Relaxed structures from a DFT study of these cases:
- a regular Sn-Al bond with added F near the interface of amorphous Al2O3 on SnO(001)
- a regular Sn-Al bond near the interface of amorphous Al2O3 on SnO(001)

They can include metastable forms and reference structures, such as a clean host or a free molecule. Learned potentials proposed many of the starting structures, and made any amorphous part.

A periodic cell (Al50FO123Sn48, charge +1), relaxed in r2SCAN+rVV10:
222
Lattice="10.7281 0 0 0 10.7281 0 0 0 28.4067" pbc="T T T"
Sn 1.96 2.034 1.73
Sn 7.293 2.022 1.676
Sn 4.676 4.675 1.684
Sn 10.104 4.781 1.663
Sn 7.293 7.432 1.669
Sn 9.914 10.141 1.676
Sn 1.957 7.45 1.884
Sn 4.484 10.019 1.858
O 5.874 0.64 2.842
O 8.732 3.429 2.766
O 6.039 6.012 2.844
O 8.721 6.112 2.804
O 0.532 0.759 2.875
O 6.047 3.325 2.926
O 0.676 3.437 2.922
O 3.363 3.362 2.936
O 3.358 6.041 2.871
O 5.893 8.688 2.915
O 0.513 8.825 2.894
O 8.574 8.792 2.884
O 3.191 0.694 3.02
O 8.551 0.765 2.954
O 0.681 6.124 2.974
O 3.184 8.69 3.173
Sn 9.976 2.101 3.997
Sn 7.398 4.718 3.956
Sn 9.949 7.448 4.012
Sn 7.256 10.097 4.024
Sn 4.648 2.029 4.055
Sn 2.016 4.707 4.054
Sn 4.671 7.32 4.079
Sn 1.818 10.135 4.113
Sn 1.999 2.009 6.512
Sn 7.361 2.024 6.506
Sn 4.729 4.695 6.506
Sn 10.091 4.67 6.503
Sn 2.016 7.361 6.494
Sn 7.383 7.378 6.485
Sn 10.011 10.045 6.491
Sn 4.653 10.078 6.498
O 0.633 0.643 7.618
O 5.985 0.692 7.635
O 8.665 0.662 7.638
O 3.378 3.354 7.641
O 0.717 6.004 7.646
O 3.4 6.037 7.636
O 6.075 6.048 7.648
O 8.755 6.025 7.609
O 0.637 8.694 7.618
O 6.012 8.739 7.611
O 3.311 0.68 7.671
O 0.688 3.324 7.687
O 8.746 3.339 7.656
O 6.065 3.371 7.682
O 3.329 8.718 7.652
O 8.691 8.702 7.671
Sn 4.686 2.019 8.819
Sn 10.049 1.969 8.809
Sn 2.052 4.684 8.808
Sn 7.417 4.703 8.809
Sn 4.712 7.388 8.785
Sn 10.067 7.362 8.789
Sn 1.976 10.04 8.793
Sn 7.338 10.058 8.795
Sn 2.189 7.347 11.167
Sn 7.417 7.41 11.206
Sn 10.046 10.033 11.197
Sn 1.997 1.919 11.347
Sn 10.146 4.404 11.315
Sn 4.842 4.721 11.28
Sn 4.723 10.176 11.308
Sn 7.459 2.014 11.386
O 0.74 0.436 12.235
O 8.618 0.467 12.238
O 0.843 5.82 12.196
O 8.833 5.902 12.2
O 0.736 8.51 12.249
O 3.469 3.394 12.343
O 6.11 8.828 12.33
O 5.993 0.816 12.432
O 3.505 6.095 12.376
O 6.168 6.144 12.398
O 8.808 8.571 12.406
O 3.41 8.765 12.368
O 3.352 0.721 12.518
O 6.141 3.482 12.503
O 0.782 3.18 12.666
O 8.817 3.258 12.679
Sn 10.2 7.171 13.225
Sn 2.206 4.689 13.53
Sn 7.46 4.786 13.625
Sn 4.794 7.474 13.584
Sn 1.963 9.995 13.55
Sn 7.471 10.03 13.588
Sn 4.724 2.086 13.651
Sn 10.16 2.202 14.08
F 8.575 7.933 15.271
O 10.343 3.913 15.528
Al 9.953 6.997 15.842
O 0.996 6.183 16.056
O 2.979 8.568 16.4
Al 1.12 4.429 16.466
O 0.044 8.372 16.679
O 2.349 3.325 16.851
O 8.875 5.947 16.877
Al 1.679 7.585 16.918
Al 9.386 4.258 16.998
O 0.374 1.387 17.318
O 8.666 10.727 17.316
O 8.436 2.892 17.532
Al 3.694 9.637 17.547
Al 2.004 1.872 17.735
O 5.613 3.936 17.667
Al 9.727 9.328 17.681
O 3.218 0.571 17.815
Al 9.499 1.461 17.886
O 0.106 4.534 18.004
O 8.228 8.453 18.03
O 5.497 9.294 17.959
Al 7.156 10.125 18.186
Al 6.782 2.884 18.362
Al 8.236 6.74 18.356
O 4.222 6.577 18.491
O 1.552 6.987 18.621
O 6.519 1.145 18.695
O 6.622 6.529 18.86
Al 5.573 5.054 19.007
Al 5.398 7.793 18.956
O 2.877 9.214 19.078
Al 0.339 5.77 19.308
O 10.555 9.397 19.256
O 9.369 1.2 19.602
O 2.063 1.858 19.612
O 9.313 6.066 19.574
Al 3.072 6.065 19.686
Al 2.86 0.184 19.778
O 6.923 3.989 19.789
Al 1.399 8.496 19.917
O 7.505 10.035 19.974
O 1.737 4.897 20.137
O 4.416 5.063 20.441
Al 6.267 0.7 20.462
Al 9.358 9.996 20.472
O 4.4 0.498 20.634
O 5.529 8.284 20.692
Al 1.939 3.202 20.768
O 0.381 7.188 20.766
O 2.827 7.257 21.029
Al 9.807 1.97 21.063
O 1.747 9.919 21.08
Al 9.27 6.602 21.343
O 8.777 8.389 21.314
O 6.087 2.213 21.428
Al 7.059 8.916 21.528
O 0.418 2.972 21.579
Al 7.088 3.814 21.558
O 9.894 0.344 21.824
O 3.39 3.08 21.794
O 8.687 3.084 21.849
Al 4.458 1.71 21.948
O 7.708 5.731 21.886
Al 4.294 7.822 21.897
Al 1.32 6.364 22.078
O 6.693 10.595 22.112
Al 4.178 4.756 22.225
O 10.426 5.513 22.36
O 4.827 6.408 22.748
Al 1.949 9.413 22.734
Al 9.956 3.837 22.93
O 2.463 5.213 22.898
O 5.869 4.242 23.011
O 3.709 9.125 22.955
Al 6.577 6.265 23.142
O 6.749 8.159 23.102
O 1.335 7.783 23.235
Al 10.36 0.516 23.519
O 4.242 0.995 23.545
Al 7.253 0.538 23.603
O 1.212 10.543 23.846
O 10.358 2.228 23.942
O 7.158 2.189 24.142
O 8.818 10.614 24.132
Al 4.537 9.904 24.322
O 8.981 4.331 24.366
O 3.854 3.603 24.638
Al 2.51 4.754 24.627
Al 5.729 3.283 24.667
O 6.284 10.325 24.822
O 7.009 6.547 24.855
Al 1.312 7.378 24.94
Al 6.803 8.36 24.902
Al 3.592 1.766 25.072
O 0.94 4.225 25.23
O 5.005 8.341 25.271
Al 8.252 2.916 25.436
O 2.758 6.367 25.414
O 10.546 6.649 25.497
Al 0.35 2.468 25.589
O 3.458 10.524 25.605
O 1.961 1.757 25.701
Al 9.962 4.952 25.718
O 1.286 8.843 25.831
Al 1.542 10.66 25.793
O 5.147 1.961 25.878
O 6.839 3.949 25.914
Al 8.963 10.529 25.915
O 10.56 0.515 26.018
O 8.355 8.786 26.054
Al 4.197 7.123 26.294
Al 6.184 0.67 26.398
O 7.886 1.105 26.445
Al 6.937 5.634 26.358
O 9.716 3.247 26.476
Al 9.478 7.477 26.709
O 8.638 5.904 26.897
O 5.427 6.161 27.026
Al 3.764 9.91 27.318
O 3.306 8.162 27.44
Al 1.487 8.62 27.605
O 5.386 10.453 27.588
O 2.038 10.33 27.719
O 10.585 8.045 27.947

A periodic cell (Al50FO123Sn48, charge +1), relaxed in r2SCAN+rVV10:
222
Lattice="10.7281 0 0 0 10.7281 0 0 0 28.4067" pbc="T T T"
Sn 7.434 2.015 1.626
Sn 4.805 4.639 1.625
Sn 10.239 4.82 1.611
Sn 7.404 7.439 1.627
Sn 10.03 10.176 1.637
Sn 2.102 2.03 1.682
Sn 4.603 9.973 1.827
Sn 2.058 7.451 1.862
O 8.877 3.459 2.694
O 6.01 0.601 2.775
O 0.67 0.792 2.839
O 0.823 3.466 2.849
O 3.471 6.014 2.789
O 6.156 5.977 2.781
O 8.835 6.144 2.752
O 8.681 8.82 2.823
O 8.681 0.798 2.942
O 3.508 3.338 2.906
O 6.194 3.29 2.887
O 6.007 8.653 2.905
O 0.617 8.862 2.863
O 3.328 0.67 2.976
O 0.789 6.146 2.969
O 3.283 8.648 3.165
Sn 10.117 2.138 3.943
Sn 7.53 4.714 3.894
Sn 4.792 2 4.004
Sn 2.152 4.702 4.003
Sn 4.786 7.277 4.033
Sn 10.056 7.476 3.969
Sn 7.381 10.101 3.983
Sn 1.94 10.142 4.075
Sn 2.148 2.021 6.424
Sn 7.503 2.005 6.425
Sn 4.877 4.665 6.423
Sn 10.239 4.718 6.406
Sn 2.19 7.386 6.426
Sn 7.546 7.376 6.413
Sn 4.819 10.04 6.435
Sn 10.172 10.085 6.423
O 8.882 3.37 7.529
O 0.814 8.75 7.539
O 6.144 0.644 7.575
O 0.782 0.701 7.564
O 3.467 0.662 7.569
O 8.821 0.69 7.59
O 3.518 3.337 7.572
O 6.201 3.325 7.607
O 0.832 3.379 7.569
O 3.563 6.02 7.556
O 6.244 6 7.554
O 0.874 6.056 7.57
O 8.915 6.053 7.562
O 3.509 8.698 7.616
O 6.189 8.699 7.556
O 8.865 8.723 7.583
Sn 4.833 1.992 8.734
Sn 10.198 2.037 8.713
Sn 2.199 4.697 8.714
Sn 7.57 4.689 8.715
Sn 4.89 7.348 8.722
Sn 10.238 7.393 8.709
Sn 7.511 10.048 8.731
Sn 2.142 10.064 8.72
Sn 2.181 2.003 11.137
Sn 10.289 4.619 11.102
Sn 2.434 7.378 11.066
Sn 10.257 10.089 11.079
Sn 7.521 1.963 11.193
Sn 4.989 4.66 11.177
Sn 7.689 7.315 11.178
Sn 4.938 10.03 11.201
O 1.068 5.998 12.031
O 1.024 8.75 12.034
O 0.804 0.679 12.227
O 3.502 0.664 12.246
O 3.536 3.345 12.234
O 8.902 3.295 12.239
O 8.853 0.608 12.253
O 0.844 3.34 12.304
O 6.199 3.284 12.336
O 3.724 6.037 12.292
O 6.396 5.978 12.297
O 9.101 5.978 12.274
O 6.365 8.667 12.278
O 9.071 8.675 12.277
O 6.189 0.613 12.372
O 3.675 8.699 12.367
Sn 10.528 7.373 13.232
Sn 2.263 4.7 13.397
Sn 2.198 10.046 13.43
Sn 4.838 1.991 13.493
Sn 10.232 1.991 13.477
Sn 7.677 4.66 13.527
Sn 5.028 7.338 13.519
Sn 7.649 9.983 13.486
F 8.654 7 14.833
O 10.137 4.472 15.663
Al 9.951 6.474 15.907
O 1.125 6.152 16.12
O 2.759 8.682 16.454
Al 1.013 4.454 16.59
O 10.492 8.124 16.681
O 2.229 3.322 16.878
Al 1.524 7.62 16.967
O 8.655 5.913 17.108
Al 9.239 4.269 17.189
O 0.247 1.454 17.345
O 8.556 10.674 17.346
O 8.321 2.852 17.603
Al 3.556 9.669 17.61
O 5.484 3.942 17.745
Al 9.552 9.201 17.679
Al 1.877 1.892 17.786
O 3.096 0.602 17.897
Al 9.38 1.411 17.914
O 5.354 9.312 18.011
O 0.006 4.542 18.145
O 8.012 8.44 18.07
Al 7.025 10.12 18.238
Al 6.661 2.886 18.421
O 4.084 6.611 18.536
Al 8.076 6.75 18.517
O 6.402 1.146 18.746
O 1.416 7.034 18.691
O 6.467 6.551 19.028
Al 5.25 7.825 19.031
Al 5.456 5.06 19.082
O 2.773 9.238 19.154
O 10.416 9.367 19.242
Al 0.219 5.818 19.415
O 9.276 1.171 19.642
O 1.937 1.892 19.669
Al 2.958 6.099 19.747
O 9.198 6.095 19.701
Al 2.745 0.216 19.833
O 6.828 4.002 19.843
Al 1.275 8.522 19.959
O 7.39 10.048 20.024
O 1.627 4.945 20.233
Al 6.15 0.713 20.515
O 4.297 5.085 20.499
Al 9.254 10.025 20.487
O 4.283 0.526 20.694
Al 1.829 3.234 20.825
O 0.278 7.228 20.85
O 5.405 8.338 20.76
Al 9.702 1.983 21.094
O 2.725 7.279 21.098
O 1.604 9.947 21.126
Al 9.172 6.636 21.445
O 8.674 8.421 21.365
O 5.98 2.235 21.474
O 0.305 2.991 21.627
Al 6.987 3.832 21.615
Al 6.956 8.944 21.578
O 9.787 0.362 21.863
O 3.279 3.105 21.852
O 8.584 3.093 21.895
Al 4.352 1.74 22.001
O 7.613 5.746 21.966
Al 4.187 7.849 21.962
Al 1.23 6.384 22.137
O 6.588 10.621 22.164
Al 4.072 4.781 22.284
O 10.334 5.533 22.434
O 4.728 6.434 22.807
Al 1.837 9.433 22.778
Al 9.856 3.85 22.978
O 2.367 5.235 22.965
O 3.598 9.159 23.005
O 5.76 4.259 23.063
Al 6.476 6.293 23.201
O 6.657 8.183 23.153
O 1.239 7.804 23.294
Al 10.263 0.54 23.551
Al 7.165 0.565 23.647
O 4.147 1.024 23.599
O 1.109 10.565 23.896
O 10.264 2.247 23.996
O 7.062 2.214 24.191
O 8.729 10.639 24.181
O 8.889 4.347 24.42
Al 4.443 9.936 24.362
Al 5.632 3.307 24.717
O 3.757 3.627 24.698
Al 2.412 4.774 24.69
O 6.92 6.576 24.91
O 6.194 10.352 24.866
Al 1.22 7.4 24.995
Al 6.716 8.389 24.951
Al 3.496 1.792 25.126
O 0.846 4.242 25.297
O 4.917 8.368 25.308
Al 8.159 2.938 25.487
O 2.666 6.388 25.468
Al 0.253 2.483 25.646
O 10.456 6.668 25.552
O 3.364 10.548 25.649
O 1.866 1.776 25.754
Al 9.872 4.969 25.771
Al 1.447 10.681 25.84
O 5.053 1.988 25.929
O 1.19 8.866 25.885
O 6.744 3.973 25.964
Al 8.877 10.554 25.963
O 10.471 0.538 26.088
O 8.273 8.811 26.107
Al 4.114 7.144 26.325
Al 6.1 0.701 26.429
Al 6.851 5.657 26.408
O 7.8 1.133 26.485
O 9.618 3.266 26.531
Al 9.393 7.497 26.766
O 8.551 5.923 26.95
O 5.34 6.189 27.075
Al 3.683 9.931 27.35
O 3.231 8.188 27.46
O 5.304 10.485 27.619
Al 1.414 8.63 27.653
O 1.964 10.342 27.78
O 10.512 8.05 28.006

A periodic cell (Al50FO123Sn48, charge +1), relaxed in r2SCAN+rVV10:
222
Lattice="10.7281 0 0 0 10.7281 0 0 0 28.4067" pbc="T T T"
Sn 10.148 4.749 1.643
Sn 2.011 1.972 1.704
Sn 7.345 1.956 1.664
Sn 4.722 4.583 1.662
Sn 7.339 7.376 1.657
Sn 9.96 10.112 1.658
Sn 4.547 9.923 1.847
Sn 2.005 7.381 1.858
O 8.779 3.395 2.737
O 5.934 0.55 2.824
O 6.082 5.925 2.809
O 3.401 5.951 2.838
O 8.763 6.079 2.8
O 0.589 0.726 2.872
O 6.093 3.239 2.918
O 3.411 3.277 2.931
O 0.722 3.404 2.884
O 5.95 8.599 2.928
O 0.565 8.791 2.859
O 8.627 8.76 2.855
O 3.25 0.606 2.987
O 8.601 0.735 2.968
O 0.723 6.086 2.972
O 3.233 8.595 3.166
Sn 7.442 4.656 3.933
Sn 4.697 1.941 4.035
Sn 10.031 2.071 3.978
Sn 2.063 4.644 4.03
Sn 10.001 7.415 3.99
Sn 7.314 10.038 4.016
Sn 4.715 7.227 4.061
Sn 1.872 10.071 4.087
Sn 10.136 4.647 6.448
Sn 2.05 1.937 6.467
Sn 7.403 1.939 6.466
Sn 4.773 4.595 6.469
Sn 2.091 7.305 6.473
Sn 7.446 7.311 6.459
Sn 4.721 9.964 6.482
Sn 10.078 10.009 6.465
O 0.686 0.617 7.614
O 3.368 0.577 7.619
O 6.046 0.576 7.615
O 8.725 0.623 7.627
O 0.729 3.299 7.606
O 3.415 3.256 7.614
O 6.097 3.259 7.649
O 8.778 3.304 7.573
O 3.457 5.938 7.611
O 6.139 5.936 7.598
O 0.773 5.976 7.619
O 8.812 5.987 7.606
O 6.089 8.629 7.61
O 0.715 8.667 7.582
O 8.766 8.659 7.63
O 3.41 8.616 7.663
Sn 4.733 1.917 8.778
Sn 10.097 1.962 8.752
Sn 2.092 4.613 8.76
Sn 7.465 4.621 8.759
Sn 4.786 7.273 8.775
Sn 10.135 7.318 8.757
Sn 2.042 9.98 8.771
Sn 7.412 9.983 8.775
Sn 10.18 4.552 11.134
Sn 10.134 10.001 11.147
Sn 2.083 1.881 11.183
Sn 7.401 1.894 11.226
Sn 4.864 4.578 11.246
Sn 2.312 7.27 11.176
Sn 7.535 7.266 11.248
Sn 4.802 9.924 11.287
O 0.871 8.621 12.147
O 0.926 5.908 12.162
O 3.38 0.54 12.34
O 0.689 0.574 12.294
O 8.743 0.564 12.296
O 0.734 3.228 12.283
O 3.452 3.209 12.266
O 8.793 3.248 12.253
O 8.961 5.927 12.3
O 8.93 8.624 12.346
O 6.068 0.553 12.395
O 6.112 3.228 12.411
O 3.588 5.911 12.396
O 6.263 5.907 12.366
O 6.225 8.601 12.385
O 3.533 8.584 12.469
Sn 10.374 7.267 13.281
Sn 10.123 1.927 13.487
Sn 2.148 4.558 13.484
Sn 7.554 4.575 13.546
Sn 2.066 9.949 13.535
Sn 4.73 1.9 13.552
Sn 4.892 7.235 13.64
Sn 7.524 9.932 13.555
F 8.26 7.224 14.912
O 10.228 4.823 15.661
Al 9.587 6.595 15.839
O 1.81 6.141 16.01
O 2.745 8.837 16.439
Al 1.184 4.639 16.539
O 10.516 7.965 16.667
O 2.21 3.319 16.807
Al 1.659 7.584 16.888
O 8.507 5.881 17.114
Al 9.353 4.354 17.177
O 0.322 1.388 17.318
O 8.643 10.666 17.311
O 8.457 2.903 17.564
Al 9.639 9.176 17.65
Al 3.622 9.74 17.596
O 5.584 4.001 17.715
Al 1.92 1.917 17.755
O 3.181 0.669 17.904
Al 9.457 1.415 17.878
O 8.088 8.443 18.044
O 5.427 9.361 17.98
O 0.12 4.689 18.076
Al 7.105 10.146 18.205
Al 6.772 2.949 18.383
O 4.154 6.663 18.509
Al 8.093 6.768 18.55
O 6.511 1.203 18.709
O 1.502 7.099 18.657
Al 5.284 7.896 19.035
Al 5.525 5.11 19.062
O 6.504 6.623 19.109
O 2.894 9.285 19.157
O 10.497 9.39 19.201
Al 0.299 5.908 19.392
O 9.35 1.2 19.611
O 1.989 1.944 19.645
Al 3.025 6.144 19.713
O 9.269 6.128 19.68
Al 2.825 0.277 19.811
O 6.918 4.057 19.814
Al 1.37 8.569 19.922
O 7.46 10.083 19.99
O 1.688 5.001 20.215
Al 9.331 10.061 20.45
Al 6.229 0.769 20.48
O 4.355 5.117 20.467
O 4.362 0.586 20.669
Al 1.893 3.285 20.801
O 0.35 7.277 20.816
O 5.452 8.424 20.756
Al 9.771 2.019 21.064
O 2.794 7.324 21.071
O 1.67 9.995 21.095
O 8.74 8.46 21.335
O 6.05 2.291 21.443
Al 9.24 6.677 21.426
O 0.369 3.036 21.602
Al 7.058 3.879 21.589
Al 7.022 8.997 21.555
O 9.854 0.397 21.834
O 3.342 3.149 21.832
O 8.652 3.131 21.866
O 7.683 5.787 21.949
Al 4.245 7.904 21.946
Al 4.426 1.791 21.98
Al 1.3 6.425 22.103
O 6.669 10.678 22.133
Al 4.138 4.827 22.254
O 10.403 5.579 22.409
Al 1.892 9.481 22.749
O 4.795 6.481 22.773
Al 9.921 3.892 22.948
O 2.435 5.282 22.942
O 5.821 4.305 23.04
O 3.651 9.206 22.993
O 6.725 8.232 23.133
Al 6.54 6.339 23.178
O 1.298 7.849 23.262
Al 10.32 0.584 23.524
Al 7.223 0.61 23.629
O 4.214 1.071 23.578
O 1.167 10.61 23.871
O 10.325 2.289 23.969
O 7.121 2.26 24.169
O 8.788 10.685 24.161
Al 4.499 9.981 24.348
O 8.949 4.391 24.389
Al 5.691 3.352 24.696
O 3.817 3.671 24.681
Al 2.473 4.819 24.665
O 6.25 10.395 24.848
O 6.972 6.621 24.889
Al 6.772 8.435 24.931
Al 1.279 7.444 24.962
Al 3.557 1.838 25.106
O 0.906 4.287 25.27
O 4.972 8.413 25.295
O 2.723 6.434 25.444
Al 8.217 2.985 25.461
O 10.514 6.714 25.521
Al 0.311 2.528 25.62
O 3.419 10.593 25.634
O 1.925 1.821 25.731
Al 9.93 5.014 25.74
Al 1.503 10.727 25.813
O 5.113 2.031 25.911
O 6.804 4.019 25.941
O 1.246 8.911 25.854
Al 8.934 10.6 25.943
O 10.529 0.583 26.067
O 8.329 8.855 26.086
Al 4.168 7.186 26.312
Al 6.152 0.742 26.423
Al 6.905 5.702 26.388
O 7.854 1.174 26.468
O 9.676 3.312 26.503
Al 9.45 7.54 26.735
O 8.609 5.968 26.922
O 5.395 6.231 27.058
Al 3.733 9.972 27.338
O 3.275 8.226 27.45
Al 1.464 8.674 27.619
O 5.349 10.531 27.615
O 2.011 10.382 27.761
O 10.568 8.091 27.978

A periodic cell (Al50FO123Sn48, charge -1), relaxed in r2SCAN+rVV10:
222
Lattice="10.7281 0 0 0 10.7281 0 0 0 28.4067" pbc="T T T"
Sn 1.785 2.005 1.737
Sn 7.119 1.955 1.697
Sn 4.564 4.604 1.7
Sn 9.982 4.719 1.669
Sn 7.175 7.364 1.674
Sn 9.73 10.101 1.681
Sn 1.852 7.413 1.854
Sn 4.324 9.973 1.879
O 8.583 3.36 2.729
O 5.945 5.939 2.84
O 3.26 5.998 2.835
O 8.628 6.047 2.804
O 0.375 8.779 2.823
O 5.688 0.575 2.86
O 0.334 0.722 2.853
O 3.218 3.312 2.919
O 0.526 3.403 2.95
O 0.592 6.093 2.935
O 5.739 8.616 2.868
O 8.428 8.73 2.897
O 2.996 0.638 2.995
O 8.359 0.696 2.968
O 5.896 3.256 2.956
O 3.052 8.656 3.165
Sn 9.802 2.051 4.012
Sn 7.282 4.651 3.971
Sn 9.838 7.399 4.006
Sn 7.083 10.022 4.046
Sn 4.473 1.966 4.079
Sn 1.893 4.676 4.057
Sn 4.544 7.257 4.077
Sn 1.634 10.082 4.105
Sn 9.955 4.626 6.545
Sn 1.8 1.923 6.56
Sn 7.162 1.913 6.553
Sn 4.592 4.567 6.555
Sn 1.844 7.29 6.555
Sn 7.21 7.284 6.552
Sn 4.409 9.932 6.562
Sn 9.769 9.986 6.557
O 8.59 3.273 7.632
O 0.413 8.643 7.639
O 5.744 0.545 7.653
O 0.381 0.6 7.669
O 3.059 0.551 7.725
O 3.224 3.233 7.674
O 0.537 3.282 7.744
O 3.26 5.918 7.655
O 5.948 5.909 7.708
O 0.585 5.962 7.736
O 8.625 5.961 7.675
O 5.783 8.592 7.664
O 8.421 0.595 7.755
O 5.906 3.227 7.771
O 3.106 8.595 7.788
O 8.468 8.637 7.759
Sn 9.846 1.935 8.846
Sn 1.911 4.598 8.848
Sn 7.279 4.59 8.845
Sn 4.486 1.881 8.857
Sn 4.53 7.244 8.853
Sn 9.893 7.296 8.853
Sn 1.728 9.956 8.857
Sn 7.091 9.956 8.861
Sn 1.812 1.786 11.312
Sn 4.681 4.504 11.325
Sn 9.988 4.49 11.305
Sn 7.165 1.829 11.408
Sn 1.939 7.223 11.357
Sn 7.182 7.25 11.37
Sn 4.417 9.862 11.43
Sn 9.754 9.951 11.396
O 3.294 3.119 12.329
O 8.625 3.2 12.436
O 3.335 5.832 12.417
O 8.687 5.894 12.398
O 0.411 8.556 12.43
O 0.358 0.525 12.459
O 3.041 0.475 12.55
O 5.726 0.505 12.499
O 0.586 3.176 12.479
O 6.019 5.848 12.512
O 0.653 5.87 12.475
O 5.798 8.543 12.52
O 8.395 0.498 12.621
O 5.941 3.183 12.617
O 3.109 8.505 12.676
O 8.474 8.537 12.66
Sn 2.005 4.444 13.546
Sn 9.926 7.211 13.453
Sn 4.468 1.841 13.685
Sn 9.884 1.873 13.718
Sn 7.329 4.527 13.677
Sn 4.55 7.157 13.741
Sn 1.712 9.914 13.752
Sn 7.106 9.901 13.78
F 9.698 9.622 15.361
O 10.502 4.526 15.625
Al 10.461 6.461 15.907
O 1.602 6.17 16.026
O 3.091 8.751 16.394
Al 1.385 4.476 16.542
O 0.156 7.993 16.793
O 8.924 6.039 16.865
Al 1.925 7.627 16.948
O 2.622 3.455 17.049
Al 9.516 4.389 17.098
Al 9.764 9.366 17.13
O 8.752 0.175 17.302
O 0.512 1.685 17.278
O 8.591 3.008 17.573
O 5.797 4.099 17.641
Al 3.827 9.77 17.563
Al 2.148 1.991 17.807
O 8.264 8.594 17.761
O 3.335 0.684 17.869
Al 9.645 1.559 17.858
O 0.284 4.707 18.042
O 5.604 9.429 17.962
Al 7.289 10.245 18.119
Al 8.384 6.932 18.291
Al 6.918 3.007 18.354
O 4.396 6.695 18.491
O 6.625 1.274 18.683
O 1.785 7.059 18.655
O 6.797 6.691 18.897
Al 5.742 5.201 18.994
Al 5.548 7.93 18.959
O 10.644 9.479 19.023
O 2.999 9.306 19.076
Al 0.49 5.931 19.337
O 9.448 6.224 19.523
O 9.541 1.279 19.573
O 2.164 1.941 19.667
Al 3.222 6.187 19.682
Al 2.971 0.267 19.798
O 7.057 4.104 19.785
Al 1.424 8.653 19.792
O 7.626 10.118 19.902
O 1.868 5.026 20.203
Al 9.507 10.113 20.288
Al 6.385 0.789 20.426
O 4.564 5.159 20.419
O 4.517 0.581 20.637
O 0.524 7.32 20.726
O 5.659 8.406 20.695
Al 2.066 3.315 20.79
O 1.815 10.007 21.034
Al 9.943 2.039 21.051
O 2.994 7.315 21.069
O 8.916 8.489 21.223
Al 9.392 6.711 21.296
O 6.209 2.302 21.399
Al 7.211 3.895 21.543
Al 7.219 9.021 21.488
O 0.542 3.057 21.587
O 10.009 0.397 21.765
O 3.53 3.178 21.787
O 8.815 3.166 21.81
Al 4.589 1.802 21.938
O 7.85 5.821 21.867
Al 4.439 7.918 21.9
Al 1.486 6.448 22.015
O 6.839 10.692 22.065
Al 4.319 4.862 22.201
O 10.562 5.608 22.289
O 4.983 6.503 22.743
Al 2.051 9.474 22.684
Al 10.085 3.932 22.884
O 2.605 5.295 22.888
O 3.817 9.226 22.932
O 5.993 4.321 22.989
Al 6.73 6.365 23.118
O 6.918 8.255 23.069
O 1.45 7.852 23.199
Al 10.47 0.572 23.462
O 4.367 1.083 23.533
Al 7.373 0.608 23.577
O 1.325 10.61 23.803
O 10.448 2.285 23.907
O 7.274 2.264 24.099
O 8.936 10.678 24.1
O 9.105 4.415 24.316
Al 4.641 9.985 24.316
Al 5.846 3.355 24.643
O 3.976 3.675 24.637
Al 2.632 4.825 24.607
O 7.142 6.638 24.829
O 6.396 10.4 24.792
Al 1.424 7.447 24.901
Al 6.922 8.449 24.872
Al 3.715 1.837 25.069
O 1.052 4.29 25.183
O 5.119 8.409 25.223
Al 8.376 2.987 25.383
O 2.865 6.439 25.389
O 10.655 6.719 25.448
Al 0.458 2.526 25.547
O 3.579 10.607 25.603
O 2.073 1.829 25.662
Al 10.076 5.023 25.68
O 1.405 8.91 25.79
Al 1.659 10.726 25.773
O 5.277 2.034 25.863
O 6.968 4.025 25.869
Al 9.084 10.601 25.887
O 10.678 0.589 25.989
O 8.462 8.863 26.014
Al 7.051 5.708 26.323
Al 4.303 7.204 26.262
Al 6.303 0.737 26.393
O 8.005 1.178 26.4
O 9.829 3.319 26.426
Al 9.58 7.548 26.659
O 8.754 5.971 26.85
O 5.528 6.22 26.964
O 3.41 8.234 27.408
Al 3.869 9.989 27.352
Al 1.589 8.683 27.576
O 5.507 10.503 27.562
O 2.123 10.4 27.674
O 10.676 8.132 27.881
